Computed values

CCSD(T)//ωB97X-D3(BJ) predicts that the gas-phase dissociative electron attachment e⁻ + ZnEt(OMe) → Zn(OMe)⁻ + C2H5 (remark: not checked against measurements) has a thermochemical reaction threshold ΔE(0 K) of 1.39 eV. r2SCAN meta-GGA gives an O atom (bonded to 2 In and 1 Zn; 3.92 Å from the defect) at interstitial H (charge -1; as H on metal; nearest metals Zn at 1.6 Å, In at 2.0 Å, Zn at 2.8 Å, Zn at 3.5 Å and Zn at 3.6 Å) in amorphous In-Ga-Zn oxide (In:Ga:Zn = 2:1:2) (remark: such values missed their lab check; a learned potential made the glass; usually not the lowest form at this charge) a ¹⁷O QCC (C_Q) of 5.38 MHz and a η (EFG) of 0.36. PBEsol on r2SCAN geometries predicts that V_Ru in a-Ru50Ti50 (mean over sites) (remark: not checked against measurements; a learned potential made the glass; sites were chosen for an easy hop of the host's atom) has a vacancy formation energy relative to bulk Ru of 1.52 eV. DFT (PBEsol) gives Hf0.5Zr0.5O2 in the tetragonal P42/nmc structure with Ga replacing 6.25% of the cations, charge-balanced by vacancies on 1.56% of the O sites (stress-free, one quasi-random Hf15Zr15Ga2O63 cell) (remark: the same calculation in r2SCAN+rVV10 missed its lab check; linear only in small fields) a mean static k value at fixed strain of 54.4, a smallest principal component of the clamped static dielectric tensor of 20.0, a second-largest principal static permittivity at constant strain of 62.5 and an ε_max^S (static, largest principal value) of 80.7. r2SCAN+rVV10//rev-vdW-DF2 gives the reaction Ir(EtCp)(cod)(g) + AlH3(N(CH3)3)(g) → IrAl(s) + cyclo[C(CHCH3)CHCHCHCH](g) + 5 C2H4(g) + HCN(g) + 2 H2(g) (cod: 1,5-cyclooctadiene) (remark: this method missed its lab check, putting depositions too far uphill) a ΔE_rxn (electronic) of 3.77 eV, a Gibbs free energy of reaction at 200 °C and 1 bar partial pressure of each gas of -2.35 eV, a Gibbs free energy of reaction at 300 °C and 1 bar partial pressure of each gas of -3.49 eV and a Gibbs free energy of reaction at 400 °C and 1 bar partial pressure of each gas of -4.62 eV. RPBE on r2SCAN geometries gives substitutional Zr on the Al site (Zr(Al)) in tetragonal CuAl2 (space group I4/mcm, no. 140) (rich limits set by the pure elements or spontaneous vacancies, ignoring other compounds) (remark: not checked against measurements) a dissolution energy of Zr from bulk Zr (Cu-rich) of -0.84 eV and a dissolution energy of Zr from bulk Zr (Al-rich) of -0.61 eV. PBE0-D3(BJ)/SMD//B3LYP-D4 gives the hydrolysis of the Si-Si bond in Si(SiH3)2F-SiH3 (a cluster model of silicon) in aqueous solution (3 further explicit waters, in pure water, an alternative to the lowest path found, associative path) (remark: this method missed its lab check) a free energy of activation ΔG_act (25 °C, max. rise from reactants or any prior minimum) of 105.9 kJ mol⁻¹. r2SCAN meta-GGA predicts that an In atom (bonded to 5 O; 3.83 Å from the defect) at an O vacancy (charge +2; the missing O was bonded to 2 In and 2 Zn; nearest metals In at 2.2 Å, In at 2.3 Å, Zn at 2.4 Å, Zn at 2.8 Å and Zn at 3.0 Å) in amorphous In-Ga-Zn oxide (In:Ga:Zn = 3:1:1) (remark: not checked against measurements; a learned potential made the glass; without the cell's charged background, about 0.2 eV higher per unit of positive charge; with the core hole its sign may differ) has a ΔEB(In 1s, initial state) with respect to the pristine-film In average of 0.05 eV and an In 1s BE shift (initial state only, same atom, defective minus pristine) of -0.03 eV. ωB97X-D3(BJ) predicts that the transition state for conversion of Co(CH2CHCH2)(CO)3 and N2H4 into Co(NH2NH)(CO)3 and CH3CHCH2 by homogeneous vapor-phase protonolysis (singlet path) has an imaginary frequency magnitude of 1361 cm-1 and a Hirshfeld charge of the first reactant fragment of -0.05 e. r2SCAN on HSE06 geometries predicts that the Ge-H pair (Ge(Si)–H(i)) in beta-Si3N4 (charge 0, spin 1/2, about Cs symmetry, nucleus: N with 3 Si at 1.75 to 1.77 Å, 2.47 Å from the atom with the most spin) (remark: this charge is never the stable one) has a ¹⁴N nuclear quadrupole coupling constant of -1.62 MHz and a Voronoi atomic spin population ρ of 0.083 electrons. optB88-vdW//r2SCAN+rVV10 gives the reaction O-H* + MoCl5 → O-MoCl4* + HCl at a full inhibitor layer of butanethiol (bound by BuSH + OH* → C4H9S* + H2O; 3.1 per nm²) on a-Ta2O5 with an OH site density of 4.7 sites/nm² (1.27 nm² cell) (remark: not checked against measurements; from a constrained structure, not a true saddle; one patch of a glass that a learned potential made; other bonds change too; the reference layer relaxed to a lower form; the slab has a lower form) a transition-state energy relative to the separated reactants of -0.19 eV and a transition-state energy difference between the inhibited and uninhibited surfaces (inhibited − uninhibited, each at its best site) of 1.92 eV. B2GP-PLYP-D3(BJ)//ωB97X-D3(BJ) gives gas-phase Mo(CO)2⁺ production via e⁻ + Mo(CO)2(N2) → Mo(CO)2⁺ + N2 + 2e⁻ (remark: not checked against measurements) a thermochemical reaction threshold ΔE(0 K) of 8.59 eV. r2SCAN + defect scattering theory predicts that Ta on Rh's site in Rh (space group Fm-3m) has a Δρ0/c in the dilute limit of 2.48 μΩ cm per at.%. PBEsol on HSE06 geometries predicts that the model's 36 N atoms bonded to three Ga and one Al in the Al0.25Ga0.75N in a stack of Al2O3/Al0.25Ga0.75N(0001) (remark: atoms' shifts narrowly missed their lab check; one small model of the interface; the glass has partly ordered) has a mean initial-state ΔBE(N 1s) relative to the Al0.25Ga0.75N interior average of -0.02 eV, an initial-state N 1s XPS shift (minimum, referenced to the average peak position inside the Al0.25Ga0.75N) of -0.26 eV and a highest initial-state contribution to the N 1s XPS shift from the mean line inside the Al0.25Ga0.75N of 0.19 eV. r2SCAN meta-GGA predicts that an unsupported 1.7-nm-thick nanosheet with (001) faces, made of orthorhombic TiSi2 (space group Fddd, no. 70) (with a the shortest axis and c the longest, 8 atomic layers, with 5.1 O atoms/nm² adsorbed in an ordered layer on the top face, 300 K, current along [1-10], by projection on atomic spheres) has a fraction of the ballistic conductance carried by layer 6 from the top (Ti/Si) of 10.7 %, a fraction of the ballistic conductance carried by layer 7 from the top (Ti/Si) of 10.0 % and a fraction of the ballistic conductance carried by layer 8 from the top (Ti/Si) of 17.5 %. harmonic transition-state theory on r2SCAN+rVV10//rev-vdW-DF2 gives the reaction Al(CH3)3Cl* → Al(CH3)2Cl* + CH3* on Al-terminated γ-TiAl(110) (remark: the same calculation in rev-vdW-DF2 missed its lab check on barriers; the slab's lower magnetic state isn't used) a log10(kf/s⁻¹) at 200 °C of 8.7, a log10(kf/s⁻¹) at 300 °C of 9.3, a log10(kf/s⁻¹) at 400 °C of 9.7 and a log10 of the reverse reaction rate per site in s⁻¹ at unit coverages and 300 °C of 4.3. RPBE//rev-vdW-DF2 predicts that the reaction (EtCp)* + O* → cyclo[C(CH2CH2)CHCHCHCH]* + OH* on Ru(10-11) (remark: not checked against measurements) has an energy change of the surface reaction, each species adsorbed on its own of 0.48 eV. LAK predicts that orthorhombic PdSi (r2SCAN structure, axes b < a < c) has a mean Fermi velocity vF of 8.48 ×10⁵ m/s. LAK on r2SCAN geometries predicts that an O atom (bonded to 1 Ga and 2 Zn; 3.22 Å from the defect) at an O vacancy (charge +2; the missing O was bonded to 2 In and 1 Zn; nearest metals Zn at 2.0 Å, In at 2.1 Å, In at 2.3 Å, Zn at 2.7 Å and Zn at 3.1 Å) in InGaZnO4 in the amorphous state (remark: such values missed their lab check; a learned potential made the glass) has a ¹⁷O QCC (C_Q) of 4.68 MHz. r2SCAN ΔSCF on r2SCAN+rVV10 geometries gives a Cl atom (bonded to Al and 2 Ru of the surface) of reacted HfCl4 (split into Cl3Hf (on Al and Ru) and Cl (on Al and Ru)) on bare RuAl (110) substrate (coverage 1.00 per nm²) (remark: not checked against measurements; other products may be lower) a ΔBE(Cl 2p3/2) vs. Cl bonded to Hf in HfCl4(g) (adsorbate-free surface work function Φ added) of -2.55 eV, a Cl 2p3/2 BE shift, initial-state part (adsorbate-free surface WF added, reference: Cl bonded to Hf in gas-phase HfCl4) of 0.43 eV and an electronic relaxation part of the work-function-corrected chlorine 2p3/2 XPS shift vs. Cl attached to Hf in HfCl4 vapour (Φ of the adsorbate-free surface added) of -2.98 eV. r2SCAN with semicore states gives an O atom (bonded to 2 In and 2 Ga at 1.85 to 2.60 Å) in amorphous InGaO_x (In/Ga = 3/1) (defect-free, quenched sample 4) (remark: such values missed their lab check; a learned potential made the glass) a ¹⁷O QCC (C_Q) of 2.83 MHz. r2SCAN meta-GGA gives interstitial C in CaSi (space group Cmcm) a ΔV_rel, 192-site supercell of 11.0 Å3, a nearest defect atom–Si distance of 1.77 Å and a net atomic charge of the C defect atom from Bader analysis of -2.40 e. transition-state theory on rev-vdW-DF2//r2SCAN+rVV10 predicts that the reaction HfCp(NMe2)3 → Hf(C5H5)(NMe2)2* + NMe2* (HfCp(NMe2)3 = (cyclopentadienyl)tris(dimethylamido)hafnium) at a full inhibitor layer of CF3COOH (bound by CF3COOH → C2O2F3* + ½ H2; 6.1 per nm²), less one molecule per cell, on pristine Cu(111) (1.48 nm² cell, gas at 10 Pa) (remark: not checked against measurements; a surface atom is drawn up, over an unknown barrier; from a constrained structure, not a true saddle; the adsorbed precursor is ionized, so this holds only at about one per cell; the inhibitors move aside, over an unknown barrier; with estimated vibrations) has a log10(k/s⁻¹) from the adsorbed state at 250 °C of -6.8. HSE06 + Boltzmann transport with a constant mean free path gives Li2PtGa (space group F-43m) (r2SCAN structure) (remark: the same calculation in r2SCAN missed its lab check; the mean Hall coefficient's sign depends on the scattering that is assumed) an ordinary Hall coefficient R0 in the weak-field limit at 295 K (negative for electron-like carriers) of -0.207 ×10⁻¹⁰ m³/C.